[LDA] PtTi₂Se₆ in C2/m, at 4.5 GPa: calculated band gap = 0.0 eV
[HSE06] titanium carbide in P6₃/mmc, at 2 GPa: calculated band gap = 0.0 eV
[rev-vdW-DF2] bismuth diselenide in C2/m: calculated band gap = 0.6 eV
[HSE06] Co3RuAg6Cu6 in Pm, +0.5% uniaxial strain along [100]: calculated band gap = 0.0 eV